DFT results

Calculations on Br4Cl2Cs2Po [I4/mmm] with r²SCAN+SOC yield a direction-averaged hole mass m_h (harmonic mean) of 1.954 m_0.
With AM05, we obtain for F10LaLuSr2 [C2] (remark: doubtful) a direction-averaged hole mass m_h (harmonic mean) of 3.422 m_0.
With TASK, we obtain for Cu4Hg2SnGeS8 [Amm2] a direction-averaged hole mass m_h (harmonic mean) of 0.332 m_0.
Calculations on Ag2SeSiTe2 [Cmc21] with DFT (r2SCAN) yield a direction-averaged hole mass m_h (harmonic mean) of 0.593 m_0.
With hybrid DFT (HSE06), we obtain for Cs4O5Sb2 [Cm] a direction-averaged hole mass m_h (harmonic mean) of 1.873 m_0.
With DFT (PBEsol), we obtain for Br6CrCs2Li [P-3m1] (remark: doubtful) a direction-averaged hole mass m_h (harmonic mean) of 3.308 m_0.
Calculations on a sheet of LiScI4 [C2/m] (1 layer) with MS2 (remark: doubtful) yield a direction-averaged hole mass m_h (harmonic mean) of 0.731 m_0.
With r²SCAN+SOC, we obtain for a freestanding sheet of OSn [Pca21] (2 layers) a direction-averaged hole mass m_h (harmonic mean) of 2.287 m_0.
With AM05, we obtain for K2PdS2 [Cmc21] (remark: doubtful) a direction-averaged hole mass m_h (harmonic mean) of 1.564 m_0.
Calculations on Ge3S4Se4Si [P1] with rev-vdW-DF2 (remark: doubtful) yield a direction-averaged hole mass m_h (harmonic mean) of 1.192 m_0.
With vdW-DF-C09, we obtain for a freestanding sheet of Br4CrLi [P2/m] (1 layer) a direction-averaged hole mass m_h (harmonic mean) of 0.907 m_0 and a max. atomic spin moment m_s of 3.049 μ_B.
With DFT (PBEsol), we obtain for B2NP [P-4m2] a direction-averaged hole mass m_h (harmonic mean) of 0.299 m_0, a G_VRH of 210.8 GPa, a Hill-averaged Young's modulus of 487.9 GPa, a single-crystal elastic constant C11 of 522.2 GPa and a single-crystal elastic constant C12 of 55.23 GPa.